DFT results

Q: What does r2SCAN meta-GGA give for a Ga atom (bonded to 5 O; 2.28 Å from the defect) at interstitial H (charge -1; as a hydroxyl; nearest metals Zn at 2.1 Å, Ga at 2.3 Å, Ga at 2.5 Å, In at 2.9 Å and In at 3.2 Å) in a-InGaZnO4 cooled at a rate of 270 × 10¹² K/s (remark: such values missed their lab check; a learned potential made the glass; metals trap two of the electrons, and in HSE06 such forms are almost never as stable as charge +1; includes a lasting rearrangement of the glass)?
A: The quadrupole coupling C_Q of ⁷¹Ga is 18.7 MHz and the field-gradient asymmetry η is 0.54.